Relaxed structures from a DFT study of Te on Sb's site at the Sb core of the 90° Shockley partial in GaSb (F-43m)

They can include metastable forms and reference structures, such as a clean host or a free molecule. Learned potentials proposed many of the starting structures, and made any amorphous part.

The defect in the dipole's cell (Ga288Sb287Te, charge -1), relaxed in r2SCAN:
576
Lattice="21.2393 -21.3152 0.0118 23.7565 21.3152 -0.032 0 0 17.3492" pbc="T T T"
Sb 22.119 -18.207 0.016
Ga 24.592 -17.308 0.015
Sb 24.486 -14.651 0.011
Sb 16.968 -14.642 0.009
Ga 19.477 -13.753 0.014
Ga 26.951 -13.717 0.006
Sb 11.875 -11.111 0.019
Sb 19.44 -11.09 0.012
Sb 26.916 -11.075 0.005
Ga 21.949 -10.207 0.01
Sb 29.422 -7.565 0.008
Sb 21.979 -7.548 0.013
Ga 24.484 -6.653 0.011
Ga 31.906 -6.699 0.03
Ga 9.303 -6.623 0.017
Ga 16.978 -6.65 0.004
Sb 31.958 -4.059 0.029
Sb 9.212 -3.958 0.021
Sb 17.1 -3.988 0
Sb 24.603 -3.997 0.012
Ga 4.15 -3.104 0.019
Ga 19.651 -3.11 0.008
Ga 27.106 -3.085 0.005
Sb 20.002 -0.463 0.008
Sb 27.436 -0.445 -0.009
Ga 1.254 0.452 0.047
Ga 22.514 0.456 -0.003
Sb 30.423 3.039 -0.015
Sb 22.848 3.103 0.005
Sb 38.343 3.052 -0.001
Sb 15.513 3.234 0.003
Ga 33.034 3.86 0.027
Ga 25.376 4.005 0.005
Ga 40.835 4.013 -0.013
Ga 17.992 4.052 0.005
Sb 33.085 6.569 0.007
Sb 18.065 6.684 0.004
Sb 25.498 6.664 0.003
Ga 28.021 7.545 0.007
Ga 35.612 7.502 -0.014
Ga 20.549 7.565 -0.001
Sb 20.574 10.212 -0.001
Sb 28.061 10.209 0
Ga 15.611 11.049 0.014
Ga 23.062 11.107 -0.008
Ga 30.58 11.093 0.007
Sb 15.589 13.683 0.047
Sb 23.025 13.762 -0.013
Sb 30.555 13.764 -0.007
Ga 18.059 14.583 -0.021
Ga 25.517 14.654 -0.012
Sb 25.412 17.311 -0.019
Ga 20.403 18.181 -0.02
Sb 3.79 -0.446 0.106
Ga 8.599 0.43 0.081
Ga 34.453 -3.268 0.15
Ga 14.943 0.675 0.347
Sb 34.927 -0.688 0.589
Ga 12.655 0.664 1.345
Sb 37.571 -0.642 1.898
Sb 13.226 -3.863 2.006
Sb 11.873 3.156 2.026
Sb 30.624 -11.097 2.148
Ga 13.171 -6.553 2.096
Ga 38 -3.246 2.148
Ga 15.855 -3.047 2.148
Sb 31.016 -0.469 2.106
Ga 26.212 0.467 2.149
Ga 7.027 4.055 2.125
Ga 14.283 4.15 2.135
Ga 9.413 7.591 2.1
Sb 21.656 17.286 2.145
Ga 24.124 18.192 2.147
Sb 18.385 -18.195 2.177
Ga 20.873 -17.295 2.184
Sb 20.749 -14.642 2.179
Sb 28.186 -14.621 2.157
Ga 15.647 -13.805 2.178
Ga 23.241 -13.756 2.177
Sb 15.645 -11.114 2.172
Sb 23.197 -11.1 2.175
Ga 33.124 -10.284 2.16
Ga 10.619 -10.17 2.19
Ga 18.169 -10.213 2.183
Ga 25.686 -10.2 2.177
Sb 33.116 -7.66 2.168
Sb 10.633 -7.47 2.18
Sb 18.206 -7.539 2.191
Sb 25.71 -7.549 2.176
Ga 20.734 -6.66 2.184
Ga 28.201 -6.662 2.171
Sb 5.457 -3.969 2.196
Sb 20.858 -3.998 2.193
Sb 28.297 -4.009 2.17
Ga 23.383 -3.093 2.179
Ga 30.788 -3.126 2.194
Ga 7.964 -3.022 2.234
Sb 16.405 -0.431 2.249
Sb 23.68 -0.442 2.188
Ga 18.897 0.442 2.21
Ga 42.541 0.473 2.151
Sb 4.593 3.1 2.173
Sb 19.145 3.096 2.176
Sb 26.618 3.107 2.172
Ga 36.921 3.844 2.155
Ga 21.64 4 2.178
Ga 29.195 3.963 2.166
Sb 29.287 6.638 2.17
Sb 36.874 6.557 2.151
Sb 21.76 6.656 2.17
Sb 14.348 6.761 2.167
Ga 31.836 7.492 2.188
Ga 16.846 7.558 2.172
Ga 24.26 7.56 2.17
Sb 16.856 10.189 2.178
Sb 24.303 10.219 2.166
Sb 31.866 10.191 2.171
Ga 19.331 11.089 2.167
Ga 26.809 11.114 2.166
Sb 19.293 13.734 2.162
Sb 26.788 13.777 2.161
Ga 21.767 14.635 2.158
Ga 29.296 14.681 2.165
Sb 23.797 20.852 2.166
Ga 35.594 -6.815 2.255
Sb 35.566 -4.191 2.329
Ga 5.091 0.457 2.26
Sb 34.267 2.987 2.252
Sb 7.68 -0.357 2.421
Ga 33.491 0.421 2.512
Sb 12.667 -0.38 3.876
Ga 12.079 -2.976 4.23
Sb 41.243 -0.464 4.241
Ga 38.668 0.44 4.176
Ga 10.669 4.108 4.226
Sb 16.964 -14.657 4.342
Sb 24.477 -14.657 4.347
Ga 19.475 -13.765 4.345
Ga 26.954 -13.767 4.34
Sb 19.442 -11.104 4.345
Sb 26.902 -11.122 4.34
Ga 29.383 -10.251 4.323
Ga 14.39 -10.164 4.331
Ga 21.95 -10.217 4.344
Sb 21.984 -7.558 4.345
Sb 29.376 -7.62 4.333
Sb 14.408 -7.469 4.306
Ga 31.874 -6.842 4.331
Ga 24.484 -6.655 4.342
Sb 31.872 -4.229 4.328
Sb 39.213 -4.062 4.343
Sb 24.602 -4 4.342
Ga 27.104 -3.099 4.334
Sb 27.37 -0.448 4.334
Ga 29.87 0.433 4.281
Ga 1.251 0.457 4.342
Sb 15.43 3.103 4.282
Sb 22.857 3.105 4.347
Sb 38.314 3.085 4.308
Sb 8.202 3.228 4.328
Ga 17.92 3.976 4.338
Ga 25.384 4.01 4.338
Ga 40.835 3.997 4.305
Sb 18.036 6.628 4.336
Sb 10.653 6.737 4.253
Sb 25.51 6.673 4.336
Ga 20.522 7.532 4.338
Ga 35.623 7.499 4.33
Ga 13.126 7.6 4.337
Ga 28.036 7.56 4.332
Sb 13.119 10.222 4.339
Sb 20.559 10.185 4.332
Sb 28.086 10.234 4.33
Ga 23.046 11.092 4.335
Ga 30.61 11.141 4.329
Sb 23.013 13.748 4.328
Sb 30.621 13.831 4.325
Ga 18.055 14.606 4.336
Ga 25.502 14.641 4.327
Sb 25.386 17.296 4.32
Ga 20.411 18.2 4.306
Sb 22.124 -18.205 4.353
Ga 24.599 -17.306 4.355
Sb 11.878 -11.113 4.352
Ga 16.954 -6.611 4.358
Ga 9.388 -6.502 4.358
Sb 17.043 -3.938 4.371
Sb 9.414 -3.791 4.362
Ga 4.115 -3.117 4.353
Ga 19.617 -3.089 4.36
Sb 3.761 -0.458 4.36
Sb 19.964 -0.441 4.442
Ga 15.151 0.43 4.399
Ga 22.504 0.456 4.389
Sb 30.424 3.057 4.364
Ga 33.05 3.886 4.433
Sb 33.085 6.585 4.388
Ga 15.622 11.026 4.355
Sb 15.609 13.65 4.382
Ga 34.291 -3.297 4.487
Ga 8.794 0.662 4.694
Sb 33.79 -0.702 4.961
Ga 11.073 0.652 5.7
Sb 31.183 -0.661 6.296
Sb 37.694 -0.493 6.414
Ga 42.472 0.449 6.44
Sb 11.816 3.143 6.375
Ga 9.424 7.574 6.442
Sb 18.351 -18.209 6.515
Ga 20.849 -17.313 6.519
Sb 20.733 -14.655 6.52
Sb 28.184 -14.613 6.524
Ga 23.229 -13.77 6.518
Ga 15.699 -13.749 6.511
Sb 15.672 -11.077 6.496
Sb 23.185 -11.113 6.516
Sb 30.628 -11.104 6.487
Ga 33.115 -10.251 6.519
Ga 10.622 -10.173 6.521
Ga 18.193 -10.199 6.512
Ga 25.674 -10.218 6.506
Sb 25.693 -7.568 6.512
Sb 33.11 -7.627 6.521
Sb 10.633 -7.476 6.524
Sb 18.228 -7.536 6.508
Ga 35.601 -6.809 6.549
Ga 20.752 -6.658 6.514
Ga 28.185 -6.702 6.501
Ga 13.168 -6.556 6.496
Sb 28.25 -4.06 6.509
Sb 5.43 -4.006 6.51
Sb 20.88 -4 6.514
Sb 13.215 -3.864 6.486
Ga 30.738 -3.256 6.476
Ga 37.959 -3.156 6.49
Ga 7.924 -3.052 6.509
Ga 23.407 -3.097 6.517
Sb 23.741 -0.449 6.534
Ga 26.248 0.477 6.52
Sb 4.592 3.114 6.514
Sb 19.119 3.089 6.515
Sb 26.611 3.12 6.515
Ga 14.299 4.009 6.468
Ga 21.629 3.987 6.51
Ga 29.168 3.997 6.506
Ga 37.035 3.977 6.518
Ga 7.037 4.067 6.524
Sb 21.753 6.648 6.508
Sb 36.948 6.649 6.496
Sb 14.325 6.659 6.489
Sb 29.278 6.663 6.509
Ga 16.818 7.511 6.504
Ga 24.257 7.547 6.505
Ga 31.815 7.544 6.524
Sb 16.85 10.147 6.513
Sb 24.299 10.206 6.501
Sb 31.857 10.225 6.507
Ga 19.324 11.066 6.5
Ga 26.806 11.094 6.499
Sb 19.297 13.713 6.493
Sb 26.776 13.756 6.493
Ga 21.763 14.646 6.492
Ga 29.281 14.65 6.489
Sb 21.653 17.303 6.486
Ga 24.125 18.207 6.488
Sb 23.792 20.868 6.473
Sb 35.57 -4.185 6.589
Ga 15.808 -3.006 6.563
Sb 7.34 -0.435 6.615
Ga 18.665 0.449 6.603
Ga 4.863 0.453 6.561
Sb 34.513 3.055 6.592
Sb 16.063 -0.346 6.75
Ga 35.244 0.476 6.799
Sb 11.071 -0.412 8.207
Sb 14.445 -7.518 8.643
Sb 39.196 -4.079 8.649
Ga 11.71 -3.006 8.556
Sb 41.355 -0.467 8.648
Sb 27.544 -0.449 8.622
Ga 30.134 0.439 8.601
Ga 38.836 0.391 8.625
Sb 30.472 3.087 8.647
Ga 10.681 4.089 8.563
Sb 10.643 6.717 8.612
Sb 22.114 -18.209 8.69
Ga 24.589 -17.31 8.689
Sb 24.483 -14.653 8.686
Sb 16.966 -14.648 8.687
Ga 19.475 -13.755 8.691
Ga 26.949 -13.72 8.68
Sb 11.881 -11.102 8.694
Sb 19.441 -11.091 8.688
Sb 26.913 -11.079 8.678
Ga 14.404 -10.197 8.67
Ga 21.951 -10.206 8.686
Ga 29.404 -10.213 8.655
Sb 29.417 -7.57 8.668
Sb 21.985 -7.546 8.689
Ga 24.492 -6.651 8.684
Ga 31.905 -6.715 8.68
Ga 9.303 -6.624 8.693
Ga 16.983 -6.646 8.681
Sb 31.971 -4.073 8.673
Sb 9.212 -3.958 8.696
Sb 17.105 -3.985 8.677
Sb 24.618 -3.991 8.693
Ga 4.148 -3.103 8.692
Ga 19.657 -3.107 8.687
Ga 27.131 -3.088 8.682
Sb 20.015 -0.46 8.692
Ga 1.238 0.449 8.709
Ga 22.535 0.454 8.69
Sb 38.336 3.041 8.674
Sb 8.265 3.109 8.662
Sb 22.852 3.103 8.683
Sb 15.511 3.236 8.68
Ga 33.074 3.918 8.707
Ga 25.378 4.006 8.685
Ga 40.829 4.003 8.666
Ga 17.99 4.054 8.682
Sb 33.094 6.608 8.676
Sb 18.064 6.686 8.681
Sb 25.499 6.664 8.68
Ga 28.024 7.541 8.684
Ga 35.629 7.516 8.666
Ga 13.125 7.566 8.654
Ga 20.547 7.568 8.675
Sb 13.118 10.195 8.664
Sb 20.572 10.215 8.674
Sb 28.062 10.207 8.675
Ga 15.618 11.017 8.677
Ga 23.06 11.111 8.668
Ga 30.58 11.094 8.683
Sb 15.604 13.642 8.689
Sb 23.023 13.765 8.662
Sb 30.555 13.764 8.669
Ga 18.055 14.595 8.653
Ga 25.515 14.657 8.662
Sb 25.41 17.313 8.655
Ga 20.399 18.189 8.657
Ga 34.465 -3.265 8.787
Sb 3.779 -0.447 8.774
Ga 8.6 0.429 8.756
Ga 14.939 0.677 9.024
Sb 34.926 -0.678 9.158
Ga 12.653 0.664 10.021
Sb 13.226 -3.863 10.681
Sb 37.519 -0.641 10.692
Sb 11.872 3.156 10.703
Sb 28.185 -14.62 10.832
Sb 15.649 -11.112 10.848
Sb 30.618 -11.095 10.823
Ga 33.112 -10.277 10.847
Sb 33.114 -7.643 10.835
Ga 28.21 -6.663 10.833
Ga 13.172 -6.552 10.772
Ga 37.976 -3.248 10.836
Ga 30.784 -3.095 10.794
Ga 15.854 -3.047 10.822
Ga 26.323 0.455 10.83
Ga 42.53 0.466 10.815
Sb 4.591 3.101 10.847
Sb 26.639 3.106 10.842
Ga 36.927 3.84 10.835
Ga 7.026 4.055 10.8
Ga 14.282 4.15 10.812
Sb 29.297 6.632 10.843
Sb 36.881 6.555 10.83
Sb 21.76 6.658 10.844
Sb 14.349 6.76 10.845
Ga 9.411 7.591 10.776
Ga 24.26 7.561 10.846
Sb 24.303 10.22 10.84
Sb 31.867 10.195 10.848
Ga 19.329 11.094 10.842
Ga 26.809 11.114 10.84
Sb 19.289 13.74 10.836
Sb 26.787 13.777 10.835
Ga 21.764 14.639 10.831
Ga 29.295 14.681 10.841
Sb 21.651 17.289 10.821
Ga 24.12 18.194 10.821
Sb 23.789 20.853 10.83
Sb 18.379 -18.199 10.856
Ga 20.867 -17.296 10.86
Sb 20.749 -14.642 10.856
Ga 15.65 -13.803 10.857
Ga 23.241 -13.754 10.852
Sb 23.201 -11.098 10.851
Ga 10.622 -10.17 10.868
Ga 18.172 -10.21 10.859
Ga 25.691 -10.197 10.851
Sb 10.634 -7.47 10.856
Sb 18.213 -7.535 10.867
Sb 25.716 -7.545 10.853
Ga 35.618 -6.883 10.889
Ga 20.742 -6.656 10.861
Sb 35.571 -4.282 10.93
Sb 5.456 -3.969 10.87
Sb 20.871 -3.993 10.869
Sb 28.306 -4.008 10.866
Ga 23.401 -3.087 10.86
Ga 7.963 -3.022 10.908
Sb 31.091 -0.457 10.89
Sb 16.405 -0.431 10.922
Sb 23.754 -0.441 10.857
Ga 18.895 0.445 10.884
Ga 5.085 0.457 10.928
Sb 34.272 3.012 10.91
Sb 19.144 3.1 10.852
Ga 21.64 4.002 10.852
Ga 29.214 3.952 10.856
Ga 31.842 7.498 10.87
Ga 16.846 7.559 10.85
Sb 16.856 10.19 10.856
Sb 7.677 -0.357 11.093
Ga 33.558 0.436 11.088
Sb 12.665 -0.381 12.55
Ga 12.077 -2.977 12.904
Sb 41.299 -0.456 12.947
Ga 38.729 0.412 12.889
Ga 10.668 4.11 12.901
Sb 10.653 6.739 12.928
Sb 22.126 -18.201 13.027
Ga 24.602 -17.299 13.029
Sb 16.966 -14.661 13.019
Sb 24.485 -14.647 13.022
Ga 19.475 -13.764 13.022
Ga 26.963 -13.751 13.016
Sb 11.88 -11.117 13.029
Sb 19.446 -11.102 13.021
Sb 26.918 -11.099 13.016
Ga 14.39 -10.165 13.006
Ga 21.954 -10.213 13.02
Ga 29.403 -10.221 13
Sb 21.993 -7.553 13.021
Sb 29.388 -7.573 13.015
Sb 14.408 -7.47 12.98
Ga 31.9 -6.827 13.02
Ga 16.954 -6.61 13.032
Ga 24.496 -6.647 13.022
Ga 9.387 -6.503 13.033
Te 31.914 -4.104 13.048
Sb 39.208 -4.054 13.025
Sb 24.622 -3.992 13.022
Sb 17.043 -3.937 13.043
Sb 9.412 -3.792 13.036
Ga 4.114 -3.117 13.026
Ga 19.617 -3.086 13.031
Ga 27.124 -3.076 13.035
Sb 34.904 -0.682 13.019
Sb 3.76 -0.457 13.029
Sb 27.47 -0.439 13.038
Ga 1.252 0.46 13.007
Ga 22.524 0.455 13.043
Sb 15.431 3.1 12.955
Sb 22.864 3.105 13.015
Sb 38.307 3.061 12.994
Sb 8.202 3.229 13.003
Ga 17.918 3.981 13.013
Ga 25.394 4.003 13.013
Ga 40.819 3.991 12.984
Sb 18.034 6.634 13.016
Sb 25.514 6.668 13.007
Ga 20.522 7.534 13.011
Ga 35.626 7.494 13.01
Ga 13.125 7.604 13.012
Ga 28.04 7.556 13.005
Sb 13.121 10.228 13.015
Sb 20.558 10.186 13.005
Sb 28.087 10.231 13.002
Ga 15.625 11.034 13.035
Ga 23.046 11.093 13.008
Ga 30.611 11.138 13.008
Sb 23.011 13.748 13.001
Sb 30.62 13.829 13.001
Ga 18.058 14.616 13.012
Ga 25.501 14.642 13
Sb 25.385 17.297 12.993
Ga 20.411 18.207 12.985
Ga 34.462 -3.239 13.083
Sb 19.978 -0.44 13.104
Ga 15.148 0.428 13.071
Sb 30.437 3.051 13.052
Ga 33.046 3.879 13.108
Sb 33.091 6.58 13.064
Sb 15.611 13.658 13.059
Ga 30.016 0.397 13.168
Ga 8.791 0.662 13.367
Ga 11.071 0.652 14.373
Sb 11.816 3.143 15.049
Sb 37.702 -0.473 15.139
Ga 42.531 0.456 15.122
Ga 14.3 4.006 15.141
Ga 9.427 7.581 15.116
Sb 18.358 -18.207 15.19
Ga 20.852 -17.307 15.194
Sb 20.741 -14.649 15.194
Sb 28.187 -14.607 15.199
Ga 15.685 -13.763 15.184
Ga 23.236 -13.761 15.193
Sb 15.666 -11.087 15.17
Sb 23.196 -11.102 15.191
Sb 30.632 -11.094 15.165
Ga 10.621 -10.176 15.196
Ga 18.187 -10.204 15.185
Ga 25.686 -10.2 15.183
Ga 33.115 -10.233 15.187
Sb 33.123 -7.597 15.218
Sb 10.632 -7.478 15.198
Sb 18.225 -7.54 15.182
Sb 25.713 -7.546 15.191
Ga 35.617 -6.781 15.232
Ga 20.749 -6.66 15.186
Ga 28.208 -6.664 15.199
Ga 13.166 -6.558 15.17
Sb 5.43 -4.005 15.184
Sb 20.874 -4.002 15.183
Sb 28.307 -4.017 15.192
Sb 13.214 -3.865 15.16
Ga 7.923 -3.051 15.183
Ga 23.4 -3.097 15.187
Ga 37.971 -3.125 15.175
Ga 15.806 -3.007 15.235
Sb 31.488 -0.481 15.184
Sb 23.734 -0.449 15.195
Ga 4.86 0.454 15.234
Ga 26.24 0.471 15.184
Sb 4.593 3.117 15.187
Sb 19.12 3.088 15.186
Sb 26.616 3.116 15.188
Ga 36.999 3.937 15.19
Ga 21.631 3.986 15.18
Ga 29.174 4.001 15.192
Ga 7.039 4.071 15.198
Sb 21.755 6.648 15.179
Sb 36.934 6.62 15.176
Sb 14.328 6.656 15.16
Sb 29.277 6.665 15.185
Ga 16.816 7.522 15.184
Ga 24.26 7.544 15.176
Ga 31.818 7.531 15.204
Sb 16.845 10.163 15.2
Sb 24.3 10.204 15.173
Sb 31.858 10.215 15.184
Ga 19.326 11.064 15.174
Ga 26.806 11.093 15.172
Sb 19.298 13.709 15.166
Sb 26.776 13.756 15.166
Ga 21.764 14.643 15.169
Ga 29.281 14.651 15.164
Sb 21.656 17.299 15.158
Ga 24.128 18.205 15.163
Sb 23.83 20.87 15.158
Sb 35.569 -4.159 15.278
Ga 30.74 -2.988 15.286
Sb 7.338 -0.434 15.289
Ga 18.667 0.448 15.265
Sb 34.472 2.996 15.261
Sb 16.064 -0.347 15.419
Ga 35.098 0.371 15.429
Sb 11.071 -0.412 16.881
Ga 11.71 -3.006 17.23
Ga 29.988 0.383 17.172
Ga 10.683 4.09 17.236
Ga 14.397 -10.204 17.343
Ga 29.406 -10.208 17.335
Sb 14.44 -7.523 17.316
Sb 39.203 -4.095 17.316
Sb 41.412 -0.468 17.322
Ga 38.933 0.431 17.256
Sb 8.265 3.11 17.336
Sb 10.645 6.718 17.284
Ga 13.128 7.566 17.32
Sb 13.122 10.196 17.326
